Computed values

r2SCAN predicts that LaYMnRh$_2$ intermetallic (space group Pmmm, orthorhombic) (superlattice period 1 + 1) has a mean distance from La to its 15 nearest neighbours of 3.350 Å.